DFT results

crystalline W3ZrN4 electrode on a-HfO2, interfacial oxygen 4.5 nm⁻²; DFT (r2SCAN) (remark: a learned potential made the glass; this method failed its lab check); gate electrode EWF 4.491 eV
H-terminated diamond(100) contacted by Hf3Si2; DFT (r2SCAN); interfacial energy 2.28 J/m^2